DFT results

At the r2SCAN+rVV10 level, adsorbed Mo(CO)6 on bare amorphous InGaZnO4 (coverage 0.86 per nm², intact) (remark: one small patch, and a learned potential made the glass) shows a surface deformation energy of 0.06 eV, an energy cost of distorting the adsorbate from its free geometry to its adsorbed geometry of 0.06 eV, an interaction energy of the deformed adsorbate and surface of -1.18 eV and an adsorption energy contribution from nonlocal vdW correlation of -0.54 eV.
According to r2SCAN molecular dynamics, one impact of a neutral 50 eV Ar atom on Si(100)-(2×1):H with one H per dimer Si atom (incident along the normal, on a line that passes 1.92 Å from Si 1.2 Å below the top and 0.14 Å from Si 2.5 Å below the top, slab at 0 K, depths below the host's highest atom, negative above it) (remark: one trajectory, not a mean) has a distance between the projectile and the closest atom at time 0.8 fs of 3.02 angstrom, a distance between the projectile and the closest atom at time 5 fs of 2.80 angstrom, a distance between the projectile and the closest atom at time 9.2 fs of 2.74 angstrom, a distance between the projectile and the closest atom at time 13.4 fs of 2.77 angstrom, a distance between the projectile and the closest atom at time 17.7 fs of 2.36 angstrom and a distance between the projectile and the closest atom at time 22.1 fs of 1.95 angstrom.